Simulation summary

| compound | symmetry | method | remark | result |
|---|---|---|---|---|
| HgCdSe2 | Cm | r2SCAN+rVV10 | - | elastic constant (C44) 18.1 GPa; elastic constant (C55) 14.6 GPa; elastic constant (C66) 9.7 GPa; elastic constant (C15) 2.4 GPa; elastic constant (C25) 5.3 GPa; elastic constant (C35) -7.5 GPa |
| monoclinic Mn2NbO3(PO4) | Cm, No. 8 | r2SCAN+U | - | elastic constant (C11) 270 GPa; elastic constant (C12) 80.3 GPa; elastic constant (C13) 90.0 GPa; elastic constant (C22) 130 GPa; elastic constant (C23) 94.2 GPa; elastic constant (C33) 148 GPa |
| CsScP2S7 | C2 | r2SCAN+rVV10 | - | elastic constant (C44) 4.2 GPa; elastic constant (C55) 9.4 GPa; elastic constant (C66) 15.6 GPa; elastic constant (C15) 1.6 GPa; elastic constant (C25) -3.6 GPa; elastic constant (C35) 1.4 GPa |
| KTl5Br6 | C2/m | r2SCAN+rVV10 | - | elastic constant (C11) 31.2 GPa; elastic constant (C12) 12.9 GPa; elastic constant (C13) 19.7 GPa; elastic constant (C22) 30.7 GPa; elastic constant (C23) 19.6 GPa; elastic constant (C33) 24.3 GPa |
| orthorhombic TaW | Imma, No. 74 | r2SCAN | - | elastic constant (C44) 105 GPa; elastic constant (C55) 82.5 GPa; elastic constant (C66) 83.3 GPa |
| tetragonal ErNi9In2 | P4/mbm, No. 127 | r2SCAN | - | elastic constant (C11) 262 GPa; elastic constant (C12) 115 GPa; elastic constant (C13) 112 GPa; elastic constant (C33) 233 GPa; elastic constant (C44) 59.7 GPa; elastic constant (C66) 87.9 GPa |
| monoclinic BiS2 | P21, No. 4 | r2SCAN+rVV10 | - | elastic constant (C11) 84.5 GPa; elastic constant (C12) 9.2 GPa; elastic constant (C13) 37.9 GPa; elastic constant (C22) 72.3 GPa; elastic constant (C23) 15.3 GPa; elastic constant (C33) 76.9 GPa |
| trigonal RbBi(SeO4)2 | P-3, No. 147 | r2SCAN | - | elastic constant (C15) -2.0 GPa |
| tetragonal Fe4Zn5 | I4/mmm, No. 139 | r2SCAN | - | elastic constant (C11) 176 GPa; elastic constant (C12) 86.6 GPa; elastic constant (C13) 116 GPa; elastic constant (C33) 144 GPa; elastic constant (C44) 83.5 GPa; elastic constant (C66) 79.0 GPa |
| orthorhombic BaSrRhP | Amm2, No. 38 | r2SCAN+rVV10 | - | elastic constant (C44) 22.5 GPa; elastic constant (C55) 10.1 GPa; elastic constant (C66) 14.8 GPa |
| orthorhombic MoPtSi | Pnma, No. 62 | r2SCAN | - | elastic constant (C11) 310 GPa; elastic constant (C12) 197 GPa; elastic constant (C13) 199 GPa; elastic constant (C22) 373 GPa; elastic constant (C23) 173 GPa; elastic constant (C33) 426 GPa |
| triclinic C12H34Gd2N2O26P4 | P-1, No. 2 | r2SCAN+rVV10 | - | elastic constant (C24) -4.8 GPa; elastic constant (C25) 0.4 GPa; elastic constant (C26) -7.2 GPa; elastic constant (C34) 5.3 GPa; elastic constant (C35) 7.5 GPa; elastic constant (C36) 1.1 GPa |
| orthorhombic CuCoF7 | Imma, No. 74 | r2SCAN+U | - | elastic constant (C44) 26.0 GPa; elastic constant (C55) 22.6 GPa; elastic constant (C66) 37.4 GPa |
| rhombohedral Sr2Cu2Al | R-3m, No. 166 | r2SCAN+rVV10 | elastically unstable | elastic constant (C11) 91.3 GPa; elastic constant (C12) 25.6 GPa; elastic constant (C13) 0.7 GPa; elastic constant (C33) 48.1 GPa; elastic constant (C44) -18.5 GPa; elastic constant (C14) 1.7 GPa |
| monoclinic Y8CoZn2 | C2/m, No. 12 | r2SCAN | - | elastic constant (C44) 35.4 GPa; elastic constant (C55) 10.4 GPa; elastic constant (C66) 37.5 GPa; elastic constant (C15) 0.0 GPa; elastic constant (C25) 2.9 GPa; elastic constant (C35) -5.5 GPa |
| monoclinic Ca6Au3Ge5 | Cm, No. 8 | r2SCAN | - | elastic constant (C44) 40.7 GPa; elastic constant (C55) 39.3 GPa; elastic constant (C66) 29.5 GPa; elastic constant (C15) 1.9 GPa; elastic constant (C25) 7.9 GPa; elastic constant (C35) 2.6 GPa |
| orthorhombic Sr4BiNTe | Cmcm, No. 63 | r2SCAN+rVV10 | - | elastic constant (C44) 19.9 GPa; elastic constant (C55) 38.3 GPa; elastic constant (C66) 19.5 GPa |
| orthorhombic LaY2PdPt2Sn3 | Amm2, No. 38 | r2SCAN | - | elastic constant (C44) 52.5 GPa; elastic constant (C55) 62.8 GPa; elastic constant (C66) 49.3 GPa |
| Sr2Rh3Ga | R-3m | r2SCAN | - | elastic constant (C11) 168 GPa; elastic constant (C12) 69.7 GPa; elastic constant (C13) 67.9 GPa; elastic constant (C33) 179 GPa; elastic constant (C44) 31.2 GPa; elastic constant (C14) 3.4 GPa |
| monoclinic Sr2RhF7 | P21/c, No. 14 | r2SCAN | - | elastic constant (C46) 1.9 GPa |
| tetragonal Sr4CaMg | P4/mmm, No. 123 | r2SCAN | - | elastic constant (C11) 23.9 GPa; elastic constant (C12) 6.8 GPa; elastic constant (C13) 13.6 GPa; elastic constant (C33) 15.8 GPa; elastic constant (C44) 12.0 GPa; elastic constant (C66) 8.6 GPa |
| triclinic Hf3Ni7 | P-1, No. 2 | r2SCAN | - | elastic constant (C45) -1.5 GPa; elastic constant (C46) 11.8 GPa; elastic constant (C56) -21.8 GPa |
| CdC12N2H10Br2 | P-1 | r2SCAN+rVV10 | - | elastic constant (C11) 25.5 GPa; elastic constant (C12) 11.3 GPa; elastic constant (C13) 10.3 GPa; elastic constant (C22) 54.8 GPa; elastic constant (C23) 37.8 GPa; elastic constant (C33) 45.9 GPa |
| orthorhombic SrLaCuAlO5 | Pbcm, No. 57 | r2SCAN | elastically unstable | elastic constant (C11) 134 GPa; elastic constant (C12) 68.3 GPa; elastic constant (C13) 57.0 GPa; elastic constant (C22) 251 GPa; elastic constant (C23) 80.4 GPa; elastic constant (C33) 234 GPa |